When the reaction Zr(C2H5)2* + F* + Zn(C2H5)2(g) → Zr(C2H5)3* + ZnF(C2H5)(g) at a top Zr atom (originally bonded to 6 F) on beta-ZrF4 (-111) (1.80 nm^2 surface supercell) is calculated with rev-vdW-DF2//r2SCAN+rVV10 (remark: not checked against measurements), the reaction energy of the ligand uptake step is 1.73 eV.

When a single Ti adatom on bare TiN(111), ending in Ti is calculated with transition-state theory on r2SCAN+rVV10 with rev-vdW-DF2's prefactor (remark: this method missed its lab check on barriers; the slab's magnetism may be an artefact; only a scale, as the barrier is under 3 kT), the surface-diffusion hop rate per path, lowest-barrier direction, 250 °C is 2.8e+11 s⁻¹ and the surface-diffusion hop rate per path, lowest-barrier direction, 400 °C is 4.6e+11 s⁻¹.

When a Lu_{Hf}-V_{O} pair in monoclinic HfO2 (O site with Hf coordination number 3 and average bond distance 2.08 Å, supercell moment 0 μB for charge -1, 1 μB for charge -2) is calculated with r2SCAN (remark: the pair isn't bound at some charges; one charge would lose its carrier to a band; from an extrapolated curve; such values missed their lab check), the lattice relaxation energy in charge state -2, starting from the relaxed structure of charge state -1 is 0.61 eV and the Huang-Rhys parameter for charge state -2, from the relaxed geometry of charge state -1 is 15.

We ran ωB97X-D3(BJ) on MoOCl4 + Ga(CH3)3 → MoO(CH3)Cl3 + Ga(CH3)2Cl (gas-phase ligand exchange) and found that its r(Mo–C) for the bond formed in the first product is 2.16 Å, its Mayer bond order (MBO) of the newly formed Mo–C bond in the first product is 1.03, its first product's Hirshfeld charge on molybdenum is 0.81 e, its r_Ga–Cl (new bond in product 2) is 2.17 Å, its Ga–Cl Mayer bond order in the second product (new bond) is 1.04 and its Hirshfeld partial charge q(Ga) in the second product is 0.53 e.

When the etch step H(g) → H (on the site's own Ge), with the surface's Ge-Si and Ge-Cl parted, and Si-Cl formed (the first reaction of H• near the Ge-Si back bond of (*Si)GeCl3; once the site has reacted with 2 Cl2) on Si0.5Ge0.5(100)-(2×1), with one Cl on each dimer atom (one Ge at the site coordinated before the step to Cl at 2.17, 2.17 and 2.17 Å and Si at 2.52 Å, 1.22 nm² simulation cell) is calculated with HSE06-D3(BJ)//r2SCAN+rVV10 with a ωB97M-V cluster correction (remark: r2SCAN+rVV10 missed its lab check on barriers; another bond may react more easily; includes the strain of a crowded layer; one random arrangement of the alloy; semilocal DFT tends to lower or remove radicals' barriers; the path was followed in a higher electronic state), the activation energy E_a, referenced to the adsorbed state is 0.42 eV, the energy of the transition state relative to the isolated reactants is 0.46 eV and the effective barrier, defined as the largest rise from any state to a later state is 0.46 eV.

When the reaction Ru(cymene)(tmm)* → Ru(cyclo[C(C(CH3)2)CHCHC(CH3)CHCH])(tmm)* + H* on Ru(0001) precovered with 7.5 NH per nm² (1.59 nm² cell, cymene: p-cymene, tmm: trimethylenemethane) is calculated with harmonic transition-state theory on r2SCAN+rVV10//rev-vdW-DF2 (remark: the same calculation in rev-vdW-DF2 missed its lab check on clean surfaces' barriers; the layer has a lower arrangement that the search missed; any barrier to entering the layer is left out; may be too fast, as any rise to the separated fragments isn't counted), the log10(s_r) at 300 °C, with s_r the reactive sticking coefficient without blocking by the layer is -0.8.

We ran r2SCAN on V_Si near the interface of HfO2/SiO2 on Si(110) (interface 1, SiO2 against the upper (110) face of Si, 2.8 Å into the Si, site bonded to 4 Si, Fermi level set to the Si valence-band maximum, relative to Si) (remark: one site in one model; not checked against measurements) and found that its formation energy for a defect charge of 0 is 2.31 eV, its formation energy for a defect charge of -1 is 3.42 eV and its formation energy for a defect charge of -2 is 4.37 eV.

We ran r2SCAN on an In_{Zn}-Na_{Zn} pair in wurtzite ZnO (charge 0, atom: O with 2 Zn at 1.95 Å, 1 In at 2.02 Å and 1 Na at 2.21 Å, 2.0 Å from the defect) and found that its net Bader charge on O in the ground state is -1.28 e and its Δq_Bader(O) relative to the pristine bulk is -0.01 e.

When an O atom (of a hydroxyl; neighbours Ga at 1.99 Å (which has 5 O), Zn at 2.07 Å (5 O), Zn at 2.16 Å (3 O); H at 0.973 Å; 0.97 Å from the defect) at interstitial H (charge -1; as a hydroxyl; nearest metals Zn at 2.5 Å, Ga at 2.5 Å, Zn at 2.6 Å, Ga at 2.8 Å and Ga at 3.0 Å) in a-GaZnO (Ga:Zn = 5:1) is calculated with r2SCAN ΔSCF (remark: a learned potential made the glass; metals trap two of the electrons; without the cell's charged background, about 0.2 eV higher per unit of positive charge), the O 1s core-level binding energy shift relative to the O average in the defect-free film is 0.97 eV.

When a-In-Sn-Zn-O (In:Sn:Zn = 4:1:1) containing an H_i defect (mean value over the sites) is calculated with HISS + transition-state theory with r2SCAN prefactors (remark: a learned potential made the glass; not checked against measurements; only 5 of 18 sites gave a value; in r2SCAN it would probably ionise first at some sites; a larger cell would probably lower r2SCAN's barrier at most sites), the log₁₀ Γ (Γ in s⁻¹), minimum-barrier hop from metal-bonded H to hydroxyl, charge -1, T = 100 °C is 0.5, the log₁₀ Γ (Γ in s⁻¹), minimum-barrier hop from metal-bonded H to hydroxyl, charge -1, T = 250 °C is 4.3 and the log₁₀ Γ (Γ in s⁻¹), minimum-barrier hop from metal-bonded H to hydroxyl, charge -1, T = 400 °C is 6.4.

When the Pd_{Ga} defect in luzonite Ga0.75Al0.25As (P-43m) (ordered alloy, chemical potentials referenced to the elemental phases) is calculated with r2SCAN with HSE06 band edges (remark: not checked against measurements), the ΔH_f (E_F = E_VBM + E_g/2) is 2.06 eV and the preferred defect charge q with the electron chemical potential at mid-gap is -1 e.

When gaseous LaEt2(NH2) (name: amidodiethyllanthanum) is calculated with CCSD(T)//ωB97X-D3(BJ) (remark: not checked against measurements), the first vertical ionization energy is 7.54 eV, the adiabatic IP is 6.56 eV, the AEA is 0.38 eV and the VDE of the anion is 0.63 eV.

When 6-layer WSe2 in AbA BcB AbA CaC BcB CaC stacking (anion positions in capital letters, lowest atomic plane first) is calculated with LDA (remark: not checked against measurements), the in-plane lattice parameter a constrained to the monolayer value is 3.252 Å, the Δφ (electrostatic potential in vacuum, above minus below) is 63.0 mV and the out-of-plane 2D polarisation (positive upwards) is 0.558 pC/m.

We ran r2SCAN on Au interstitial migration in tetragonal GeO2 (path: the lowest for long-range travel along one line, charge +1) (remark: not checked against measurements) and found that its activation energy for migration is 0.32 eV, its volume of migration, defined as +∂E_m/∂p is -2.0 Å^3, its ∂E_m/∂ε_biax in the (001) plane, tensile strain positive is -13 meV/%, its min. dE_m/dε over orientations (uniaxial stress ∥ [100], tensile ε > 0) is -18 meV/% and its largest (most positive) strain coefficient of the migration energy among orientations, under uniaxial tension along [100] is 11 meV/%.

We ran ωB97X-D3(BJ) on the reactant complex of the gas-phase abstraction IrCl(CO)3 + SiCl3 → Ir(CO)3 + SiCl4 (doublet) and found that its molar entropy at 298 K and 1 bar referenced to the isolated reactants is -180.8 J/(mol K), its length of the additional Ir-Si bond between the two reactants is 2.36 Å, its Mayer bond order (MBO) of the additional Ir–Si bond linking the reactants is 0.73, its overall charge on the first reactant's atoms by Hirshfeld (stockholder) partitioning is 0.12 e and its net unpaired spin population on the atoms from the first reactant is 0.81.

We ran r2SCAN on an O atom (bonded to 1 Ga and 3 Zn; 3.53 Å from the defect) at interstitial H (charge -1; as a hydroxyl; nearest metals Zn at 2.3 Å, Zn at 2.3 Å, Zn at 2.4 Å, Zn at 2.6 Å and Zn at 2.9 Å) in a-GaZnO (Ga:Zn = 1:5) (remark: not checked against measurements; a learned potential made the glass; it may ionize in a larger cell; metals trap two of the electrons, and in HSE06 such forms are almost never as stable as charge +1; includes a lasting rearrangement of the glass; without the cell's charged background, about 0.2 eV higher per unit of positive charge; with the core hole its sign may differ) and found that its ΔE_B(O 1s, initial state) with respect to the pristine-film O average is 0.30 eV and its initial-state ΔBE(O 1s) vs. the same atom without the defect is 0.00 eV.

When C out-diffusion at the Al/Ru-terminated RuAl(110) surface (1.3 C atoms/nm², from the most stable subsurface site within 2.15 Å of the surface to the most stable surface site) is calculated with BEEF-vdW on rescaled rev-vdW-DF2 geometries (remark: not checked against measurements), the overall energy barrier without zero-point correction is 0.52 eV.

We ran LC-ωPBE-D3(BJ)/SMD//B3LYP-D4 on the cleavage of the Si–Ge bond by aqueous NH2O⁻ in the Si(GeH3)3-GeH3 cluster model of SiGe (3 extra explicit H2O, [etchant] = 1 M, associative pathway) (remark: this method missed its lab check; ωB97M-V's barriers for Ge and SiGe are far above those from measured etch rates) and found that its Δ‡G at 25 °C (greatest increase from the reactants or any preceding local minimum) is 88.1 kJ mol⁻¹ and its log10 of the Eyring rate constant per bond (s⁻¹) at 25 °C and 1 M etchant is -2.6.

We ran PBEsol on HSE06 geometries on a Ga_{Ti}-H_{i} pair in rutile (TiO2) (charge -1, spin 1/2, about C1 symmetry, nucleus: Ti with 6 O at 1.95 to 2.04 Å, with the most spin) (remark: hardly checked against measurements for such a metal; much of the isotropic part may be the PAW potential's error; the orbital term is left out, and may be large) and found that its ⁴⁷Ti isotropic hyperfine coupling constant is 11.1 MHz.

We ran PBEsol on the band of the bend of CH bonded to two C and Ta (the lower in wavenumber of 2 such; one mode per cell) at the reacting site after the step RuCp2 → Ru(C5H5)* + C5H5* on uncovered (110) face of tantalum (supercell cross-section 1.2 nm²) (remark: such values missed their lab check in r2SCAN+rVV10; the product may have lower forms) and found that its vibrational frequency in the harmonic approximation is 582 1/cm.

When an O atom (bonded to 2 In and 2 Zn; 3.25 Å from the defect) at an O vacancy (charge +2; the missing O was bonded to 1 In and 3 Zn; nearest metals Zn at 2.2 Å, Zn at 2.4 Å, Zn at 2.4 Å, In at 2.6 Å and Zn at 3.1 Å) in a-InZnO (In:Zn = 1:3) is calculated with HSE06 on r2SCAN geometries (remark: such values missed their lab check; a learned potential made the glass), the ¹⁷O C_Q is -2.85 MHz.

When a Ge_{Al}-Y_{Al} pair in sapphire (Al2O3) (in the q = -1 charge state) is calculated with r2SCAN, the Bader partial charge q on one aluminum atom lying 4.1 Å from the defect center is 2.52 e.

We ran ωB97X-D3(BJ) on the gas-phase abstraction Pt(CH3)3Cp + Cl → Pt(CH2)(CH3)2Cp + HCl and found that its C–H interatomic distance for the bond that reacts in the first reactant is 1.10 Å, its BO_Mayer(C–H) of the reacting bond in reactant 1 is 0.94, its Pt partial charge in the first reactant (Hirshfeld scheme) is 0.49 e and its partial charge on the reacting carbon atom of the first reactant (Hirshfeld) is -0.22 e.

When the reactant-side complex (gas-phase ligand exchange, TaH2Cl3 + BH3 → TaH3Cl2 + BH2Cl) (total electron spin 0) is calculated with ωB97X-D3(BJ), the B–Cl separation for the bond created by the reaction is 3.37 Å and the Mayer bond order (MBO) of the B–Cl bond created during the reaction is 0.00.

When 2-atom Re cluster on α-SiO2(101) (cristobalite) with a surface F density of 4.9 nm⁻² is calculated with r2SCAN+rVV10 (remark: this method missed its lab check; reactions weren't searched for, so a lower one may exist), the energy of a surface-bond-breaking form relative to the ground-state intact form is -1.68 eV.

We ran r2SCAN on F at a vacancy trap on the Nb sublattice of hexagonal NbN (P-6m2) (F with 2 Nb and 4 N neighbors) and found that its lowest of the three local vibrational mode energies of F (host atoms fixed) is 43 meV, its energy quantum of the second-highest of the three localised fluorine vibrations with the host held fixed is 55 meV and its highest vibrational mode energy ħω of F (host atoms fixed) is 75 meV.

We ran r2SCAN-D4/SMD//B3LYP-D4 on the aqueous oxidation of the Si-Si bond of SiF3-SiH2BH3⁻ (a cluster model of boron-doped silicon) by peracetic acid (3 additional explicit water molecules, 1 M etchant, stepwise oxidation) (remark: this method missed its lab check) and found that its complexation free energy at 25 °C (reactant complex minus separated reactants) is 19.5 kJ mol⁻¹, its G_rel of the intermediate (adduct, 25 °C, separated reactants as reference) is 35.2 kJ mol⁻¹, its free energy of the second transition state (Si–O bond forming, Si–Si and O–O bonds breaking, hydrogen transfer) with respect to the isolated reactants at 25 °C is 22.0 kJ mol⁻¹ and its ΔG(separated reactants → product complex) at 25 °C is -493.5 kJ mol⁻¹.

We ran transition-state theory on PBEsol with r2SCAN+rVV10's prefactor on isolated Co(ads) on biaxially strained Cu(110) (ε = −1.5%, compressive) (remark: not checked against measurements; the prefactor is assumed, and may be tenfold off) and found that its single-path rate of place exchange between adatom and surface atom at 25 °C is 1e+07 s⁻¹, its single-path rate of place exchange between adatom and surface atom at 100 °C is 1.3e+08 s⁻¹, its single-path rate of place exchange between adatom and surface atom at 250 °C is 2.3e+09 s⁻¹ and its single-path rate of place exchange between adatom and surface atom at 400 °C is 1.1e+10 s⁻¹.

When the Er_{Si} defect in orthorhombic Si2CN4 (Aea2) (μ_Er = -5.01 eV and μ_Si = -2.98 eV, referenced to the elements) is calculated with r2SCAN with HSE06 band edges (remark: the host itself is unstable; the chemical potentials are unsure; not converged with the cell's size; an unsure finite-size correction; the guest's 4f shell is frozen; not checked against measurements), the E_f(q = +3, E_F = E_VBM) is 2.23 eV.

When the Pt_{Cd} defect in hexagonal CdS is calculated with r2SCAN+rVV10 (remark: this charge state isn't settled), the net atomic charge of Pt from Bader analysis, defect charge state +1 is 0.45 e.

When a surface O atom (bonded to 2 Ta, and to Al of the adsorbate; 1.7 Å below the adsorbate-free surface's top heavy atom) beside the adsorbed product of the step O-AlMe(OiPr)* + H2O → O-Al(OH)(OiPr)* + CH4 (earlier: AlMe2(OiPr) monomer binds at O-H and loses Me as CH4) on amorphous Ta2O5 with 4.7 OH groups/nm² (at a coverage of 0.79/nm²) is calculated with HSE06 ΔSCF on r2SCAN+rVV10 geometries (remark: its lab check passed, but had no case like this; one small patch, and a learned potential made the glass; the surface is metastable, as it has a lower form; the product may have lower forms), the O 1s core ionization energy (relative to the vacuum level of the surface with no adsorbate, calibrated using one experimental peak) is 535.44 eV and the O 1s CLS relative to the substrate component is 0.12 eV.

When oxygen vacancy near the a-Y2O3/a-SiO2 interface (2.7 Å into a-Y2O3 from interface 1, 4 Y neighbors, E_F = E_VBM(a-Y2O3), O2 molecule reference) is calculated with r2SCAN (remark: one site in one model; the defect moves or rebonds away from this site; a lower structure may be missing; not checked against measurements), the formation energy for a defect charge of +2 is 0.03 eV.